Computed values

crystal & case & method & result \\
\hline
intermediate in the aqueous cleavage of the Si-Si bond of SiH(OH)-Si on an edge of a ten-atom cage cut from silicon and capped with H, as on a (100) face (a cluster model of silicon) by HF with H3O⁺ & 3 further explicit waters, etchant at 1 mol/L, its parts already together, associative path; at this point: adduct & B3LYP-D4/C-PCM & Si–Si distance to the leaving group 2.467 Å; silicon–fluorine distance in the new bond 1.868 Å; ∠(new bond, bond to LG) 173 deg \\
the second transition state in the aqueous cleavage of the Si-Si bond of Si(OH)3-SiH2SiH3 (a cluster model of silicon) by OH⁻ & 3 further explicit waters, etchant at 1 mol/L, associative path; at this point: Si-Si breaks & B3LYP-D4/C-PCM & Si–Si distance to the leaving group 2.884 Å; imaginary frequency magnitude 124 cm-1 \\